Simulation summary

Crystal	Symmetry	Case	Theory	Density of states within about 0.2 eV of the Fermi level [states/eV per atom]
YCuP	-	(11-20) film, about 8 Å thick (on the ordered crystal's own axes), with Au for the outermost Cu	PBEsol	0.549
Ni2CuAl4	Amm2, no. 38	(010) facet, 6.9 Å film	MS1	0.451